First-principles data

r2SCAN run on YIr2Al4 in Pnma finished: mean Bader charge (Y) = 1.64 e, mean Bader charge (Ir) = -4.06 e, mean Bader charge (Al) = 1.62 e